{"formula": "orthorhombic Cs₂LiAlAs₂", "sg": "Ibam, orthorhombic", "xc": "G0W0@r2SCAN", "theoretical QP gap at the G0W0 level [eV]": 2.60}
{"formula": "rhombohedral ordered K₁.₇₅Na₀.₂₅Sn₂O₃", "sg": "R32, rhombohedral", "xc": "HSE06", "volume per atom [Å^3/atom]": 21}
{"formula": "tetragonal LiCuFe₄O₈", "sg": "P4₃2₁2, tetragonal", "xc": "r2SCAN+U", "net magnetic moment μ [Bohr magnetons per atom]": 0.1}
{"formula": "rhombohedral LuAgS₂", "sg": "R3̄m, rhombohedral", "case": "(101̄4) surface plane", "xc": "r2SCAN", "specific surface energy [J/m²]": 0.5}
{"formula": "trigonal Hf₅Ti₂Sn₂N₆", "sg": "P3̄m1, trigonal", "xc": "r2SCAN", "volume per atom [Å^3/atom]": 13}
{"formula": "triclinic Cu₂ReO₅", "sg": "P1̄, triclinic", "xc": "r2SCAN", "formation energy with respect to competing phases [meV per atom]": 69, "DOS at E_F [per eV per atom]": 0.21}
{"formula": "tetragonal BaCa₂Ru₂O₇", "sg": "P4₂/mnm, tetragonal", "case": "(001) surface plane", "xc": "r2SCAN", "remark": "on (001), O next to Ca, H to O", "dissociative chemisorption energy of H₂O with fragments on neighbouring sites at the r²SCAN level [eV]": -1.40}
{"formula": "orthorhombic Na₂LuBiTe₄", "sg": "Imma, orthorhombic", "xc": "r2SCAN+rVV10", "net magnetic moment μ [Bohr magnetons per atom]": 0.0}
{"formula": "orthorhombic Sr₃Al₂N₄", "sg": "Pnna, orthorhombic", "xc": "HSE06", "theoretical direct gap E_g^dir [eV]": 3.09, "theoretical band gap with SOC [eV]": 3.02}
{"formula": "hexagonal Sb₂Te", "xc": "r2SCAN+D4", "formation enthalpy [eV per atom]": -0.1}
{"formula": "trigonal Bi₄SnTe₇", "sg": "P3̄m1, trigonal", "xc": "HSE06", "theoretical band gap E_g [eV]": 0.7}
{"formula": "cubic TaW₇", "sg": "Im3̄m, cubic", "xc": "r2SCAN", "G-modulus [GPa]": 149, "Young's modulus of elasticity [GPa]": 385}
{"formula": "tetragonal KHfTa₁₆Bi₂", "sg": "P4mm, tetragonal", "xc": "r2SCAN+rVV10", "net magnetic moment μ [Bohr magnetons per atom]": 0.0}
{"formula": "Mn2Au2OS3", "sg": "P3m1", "case": "(11-23) surface", "xc": "r2SCAN", "specific surface energy [J/m²]": 0.6}
{"formula": "tetragonal K₂Th₃As₃S₂", "sg": "I4/mmm, tetragonal", "xc": "r2SCAN+rVV10", "net magnetic moment μ [Bohr magnetons per atom]": 0.0}
{"formula": "Ga32As7P24Cl", "sg": "P-43m", "xc": "r2SCAN", "density [g/cc]": 4.39, "formation energy with respect to competing phases [meV per atom]": 55, "cohesion energy [eV per atom]": 3.49, "DOS at E_F [per eV per atom]": 0.09}
{"formula": "rhombohedral K₂H(CN)", "sg": "R3m, rhombohedral", "xc": "derived from HSE06, and from the study of self-trapping (r2SCAN+rVV10, with the carrier's self-interaction removed), with any spin-orbit correction", "theoretical energy gap, corrected for any spin-orbit coupling, minus the depth of the self-trapped hole (STH) state measured from the VBM [eV]": 0.66}
{"formula": "Y7In3O2", "sg": "Cmmm", "xc": "r2SCAN", "volume per atom [Å^3/atom]": 23}
{"formula": "CeSn3O8", "sg": "P2/c", "xc": "r2SCAN", "G-modulus [GPa]": 77, "Young's modulus of elasticity [GPa]": 199}
{"formula": "trigonal Ni₂AlSn₂", "sg": "P3̄m1, trigonal", "xc": "PBEsol", "formation enthalpy [eV per atom]": -0.2}
{"formula": "orthorhombic CuNb₂O₆", "sg": "Immm, orthorhombic", "xc": "r2SCAN", "compression modulus [GPa]": 194}
{"formula": "cubic Zn₂Ti₃O₈", "sg": "P4₃32, cubic", "xc": "HSE06", "theoretical direct gap E_g^dir [eV]": 4.42}
{"formula": "triclinic CaTh₄(AsO₄)₆", "sg": "P1, triclinic", "xc": "r2SCAN", "density [g/cc]": 5.67, "formation energy with respect to competing phases [meV per atom]": 2, "cohesion energy [eV per atom]": 5.66}
{"formula": "rhombohedral Na₄Mg₂Al₂₀O₃₃F₂", "sg": "R3̄m, rhombohedral", "xc": "HSE06", "theoretical direct gap E_g^dir [eV]": 5.40}
{"formula": "tetragonal ordered Na₀.₅Li₀.₅CdAlF₆", "sg": "I4₁/acd, tetragonal", "xc": "HSE06", "theoretical band gap E_g [eV]": 7.1}
{"formula": "trigonal YAlSi₂", "sg": "P3̄m1, trigonal", "xc": "r2SCAN", "volume per atom [Å^3/atom]": 20}
{"formula": "Cs2SnO3", "sg": "Cmcm", "xc": "r2SCAN", "formation enthalpy [eV per atom]": -1.8}
{"formula": "tetragonal ZnIn₂SnN₄", "sg": "I4̄, tetragonal", "xc": "the study of doping limits (r2SCAN+rVV10, against HSE06's band edges)", "p-type doping limit relative to the valence band maximum [eV]": 1.35, "E_C − E_F at the n-type doping limit [eV]": -1.16}
{"formula": "TlGdSe2", "sg": "Fd-3m", "case": "neutral Se vacancy, Se-rich", "xc": "r2SCAN", "defect formation enthalpy ΔH_f [eV]": 4.1}
{"formula": "orthorhombic Li₁₂Ca₆PbSi₅S₂₄", "sg": "P222, orthorhombic", "xc": "r2SCAN+rVV10", "net magnetic moment μ [Bohr magnetons per atom]": 0.0}
{"formula": "tetragonal AgCu₂AsTe₄", "sg": "I4̄2m, tetragonal", "xc": "r2SCAN", "G-modulus [GPa]": 19, "Young's modulus of elasticity [GPa]": 50}
{"formula": "tetragonal TlInTe₂", "sg": "I4/mcm, tetragonal", "case": "(321) surface plane", "xc": "r2SCAN", "specific surface energy [J/m²]": 0.2}